DFT results

Within r2SCAN meta-GGA, an N atom (bonded to 1 Hf at 2.08 Å and 4 Ta at 2.13 to 2.27 Å; 0.7 Å outside the electrode's outer plane) in a stack of TaN(001)/a-HfO2/TaN(001) stack (remark: one small model of the interface) is found to have a q_Bader(N) in the ground state of -1.65 e.
Within r2SCAN on r2SCAN+rVV10 geometries, a surface N atom (bonded to 3 Si; 3.6 Å below the adsorbate-free surface's top heavy atom) beside intact adsorbed Sn(NMe2)4 on amorphous Si3N4 with NH2 and NH surface densities of 4.3 and 4.3 nm⁻², respectively (coverage 0.86 per nm²) (remark: one small patch, and a learned potential made the glass; the surface is metastable, as it has a lower form; partly dissociated, with a bond stretched by over 18%; a bond of the surface opens) is found to have a ground-state q_Bader(N) of -2.29 e and a final-state Bader charge of N, including the core-hole charge of -1.72 e.